Computed values

[r²SCAN's bands fitted to HSE06's (with spin-orbit coupling)] PtK2O2 (#71): HSE06+SOC band gap of the bands used = 2.76 eV
[r²SCAN's bands fitted to HSE06's (with spin-orbit coupling)] CdP4 (#14): HSE06+SOC band gap of the bands used = 0.95 eV